Computed values

Formula  Case  Method  Remark  Result
PtSn deposited on BeTe(110)  -  r2SCAN  -  interfacial energy γ 0.97 J/m²
AuSn₄(010) grown on MoP(10-10)  -  r2SCAN+rVV10  -  work per unit area to separate the interface into two free surfaces 1.18 J/m²; closest atomic contact across the interface 2.51 angstrom; contact potential difference V_CPD -1.13 eV
Nb₂Se(001) grown on trigonal La₂O₃(0001)  -  r2SCAN+rVV10  this method failed a lab check: work of separation  work per unit area to separate the interface into two free surfaces 0.96 J/m²
film of tetragonal HfO₂(001) on SrBi₂Ta₂O₉(100)  -  r2SCAN+rVV10 with HSE06 band edges  -  valence band offset (HfO₂ relative to SrBi₂Ta₂O₉) -0.50 eV; conduction band offset (HfO₂ relative to SrBi₂Ta₂O₉) 2.07 eV
SiₓHf₁₋ₓO₂ (x = 0.7)/1L-WSe₂ gate stack  -  r2SCAN  a learned potential made the glass; this method failed its lab check  density ρ of the insulating film 3.711 g/cm^3; high-frequency dielectric constant of the insulator 2.463
P-43m Cu3VS4(100) on Cmc21 Rb2Se3(010)  -  r2SCAN+rVV10 with HSE06 band edges  -  valence band offset (Cu₃VS₄ relative to Rb₂Se₃) -0.49 eV; conduction band offset (Cu₃VS₄ relative to Rb₂Se₃) -0.03 eV
junction between β-AlₓIn₁₋ₓGaO₃ (x = 0.5) and β-(AlₓGa₁₋ₓ)₂O₃ (x = 0.125), coherently strained to (010)-oriented β-Ga₂O₃  -  a dielectric-dependent hybrid + spin-orbit coupling  this method failed a lab check: barrier for holes  valence band offset (β-Al₀.₅In₀.₅GaO₃ relative to β-Al₀.₂₅Ga₁.₇₅O₃) 0.178 eV
film of GaP(110) on AlAs(110)  -  r2SCAN+rVV10  -  valence band offset (GaP relative to AlAs) 0.00 eV
junction between Si₁₋ₓGeₓ (x = 0.03125) and Ge, coherently strained to (001)-oriented Si  -  HSE06 + spin-orbit coupling  -  conduction band offset (Ge relative to Si₀.₉₆₈₇₅Ge₀.₀₃₁₂₅) 0.385 eV; valence band offset (Si₀.₉₆₈₇₅Ge₀.₀₃₁₂₅ relative to Ge) -1.027 eV; calculated Eg(Si₀.₉₆₈₇₅Ge₀.₀₃₁₂₅) 1.097 eV; calculated Eg(Ge) 0.455 eV
TiRu(100) on a La₂SiO₅(010) substrate  -  r2SCAN+rVV10 with HSE06 band edges  this method failed a lab check: a barrier's change between two metals on one substrate  n-type SBH 1.12 eV; p-type SBH 5.12 eV
Fm-3m Ag(111) on R-3 NiTiO3(0001)  -  r2SCAN+rVV10  -  closest atomic contact across the interface 2.67 angstrom; interfacial dipole energy 0.40 eV
Y(0001)/1L-Bi₂Te₃ junction  -  r2SCAN+rVV10  the sheet didn't stay whole  unrelaxed work of adhesion 3.782 J/m²; interfacial separation d_int 2.17 angstrom; contact work function 3.369 eV; VL shift on addition of the two-dimensional layer 1.141 eV
trigonal Si₃N₄(10-10) grown on Nb(110)  -  r2SCAN+rVV10  this method missed its lab check  high-frequency relative permittivity ε∞ of the film normal to the interface 4.07
Aea2 Si2CN4(100) on Pm-3m Ca3SnO(110)  -  r2SCAN+rVV10  -  work per unit area to separate the interface into two free surfaces 1.39 J/m²; closest atomic contact across the interface 2.43 angstrom; interfacial dipole energy 1.98 eV
Fm-3m NdTe(100) on Fm-3m LaBi(100)  -  r2SCAN+rVV10  -  work per unit area to separate the interface into two free surfaces 1.36 J/m²; closest atomic contact across the interface 3.21 angstrom; contact potential difference V_CPD -0.93 eV
largely disordered Ba in contact with Al₂O₃, with 7 interfacial O atoms per nm²  -  r2SCAN with HSE06 band edges  a learned potential made the glass; doubtful  p-type SBH 5.309 eV
In₀.₅Y₀.₅O₁.₂₉N₀.₁₄/GaN gate stack  -  r2SCAN  a learned potential made the glass  density ρ of the insulating film 5.653 g/cm^3; high-frequency dielectric constant of the insulator 4.212
Ti₂N(110)–TiAl(101) interface  -  r2SCAN+rVV10  -  reversible work per unit area to separate the interface into two free surfaces 3.04 J/m²; W_adh (upper limit 2 × metal surface energy) 3.04 J/m²; equilibrium contact angle 61 °; equilibrium interface separation deq 1.85 angstrom
Pnma MoO3(100) on P4/nmm AgLaOS(103)  -  r2SCAN+rVV10 with HSE06 band edges  -  valence band offset (MoO₃ relative to AgLaOS) -2.84 eV; conduction band offset (MoO₃ relative to AgLaOS) -2.03 eV
SrTl(100) on a BaB₂O₄(11-20) substrate  -  r2SCAN+rVV10 with HSE06 band edges  this method failed a lab check: a barrier's change between two metals on one substrate  n-type SBH 2.53 eV; p-type SBH 4.19 eV
O substituting for N at the Pt(311)/GaN(10-10) interface  2.02×10¹⁴ per cm²  HSE06  a lone dopant may differ; an idealized interface; the same calculation in r2SCAN failed its lab check on Si and Ge  electron Schottky barrier height 1.37 eV; φB,p 1.82 eV
crystalline Ti₃Ir in contact with HfSiO₄  -  r2SCAN  a learned potential made the glass; this method failed its lab check  effective metal work function 3.830 eV
Ti₂InN(0001) grown on CrO₂(101)  -  r2SCAN+rVV10  -  work per unit area to separate the interface into two free surfaces 5.78 J/m²; closest atomic contact across the interface 1.92 angstrom; contact potential difference V_CPD -1.18 eV
I-42d MgGeP2(110) on I-42d AgGaSe2(110), fit 2  -  r2SCAN+rVV10 with dielectric-dependent hybrid r2SCAN band edges  this method missed its lab check  valence band offset (MgGeP₂ relative to AgGaSe₂) -0.02 eV; conduction band offset (MgGeP₂ relative to AgGaSe₂) 0.64 eV